Simulation summary

Task: estimate the PBEsol result for the (010) facet of InGa3AlP5 (space group Cm) (7.8-Å-thick slab).
Answer: VBM depth below vacuum 5.44 eV

Task: estimate the PBEsol result for the (11-20) facet of KAuCl2 (space group P6_3/mmc) (12.4-Å-thick slab).
Answer: VBM depth below vacuum 5.90 eV

Task: estimate the PBEsol result for the (110) facet of magnesium pyrovanadate (space group C2/m) (5.0-Å-thick slab).
Answer: VBM depth below vacuum 7.47 eV

Q: What does WC give for the (11-20) facet of ordered AlP0.25As0.75 (space group P3m1) (7.9-Å-thick slab)?
A: The VBM depth below vacuum is 5.61 eV.